cubic Al$_3$InP$_4$ [P$\bar{4}$3m, no. 215], Pt$_{Al}$, ordered phase of the alloy by HSE06 -> shortest Pt–P separation, defect charge -2 2.36 angstrom, Δr(Pt) from the lattice site, q = -2 0.02 angstrom